[LDA] cubic titanium(IV) oxide (Fm3̄m, No. 225), P = 7.5 GPa: enthalpy difference with respect to the P21/c structure = 209.1 meV/atom